First-principles data

Compound; Symmetry; Case; Functional; Lowest q = 0 optical phonon frequency ν_opt (minus sign if imaginary) [1/cm]
TiRh5; Cmmm; at 15 GPa; HSE06; 151.6
Sc2ZnAl3; R-3m; -; PBEsol; 118.5